First-principles data

crystal & symmetry & case & method & remark & result \\
\hline
diamond cubic Si & - & $\mathrm{Sn_{Si}}$–$\mathrm{C_{i}}$, charge -1, spin 1/2, about Cs symmetry, nucleus: Si with 1 C at 1.79 Å and 3 Si at 2.32 to 2.41 Å, 3.1 Å from the atom with the most spin & PBEsol on HSE06 geometries & probably depends on the cell's size & net spin on the atom (in its Voronoi cell) 0.011 electrons \\
4H-SiC & P6$_3$mc & $\mathrm{F_{i}}$–$\mathrm{O_{i}}$, 4H polytype, charge 0, spin 1/2, about Cs symmetry, nucleus: Si with 4 C at 1.85 to 1.89 Å, 1.85 Å from the atom with the most spin, mean of 2 alike & hybrid DFT (HSE06) & this charge is never the stable one & net spin on the atom (in its Voronoi cell) 0.009 electrons; net s spin on the atom (in its PAW sphere) -0.001 electrons; net p spin on the atom (in its PAW sphere) -0.005 electrons; net d spin on the atom (in its PAW sphere) 0.008 electrons \\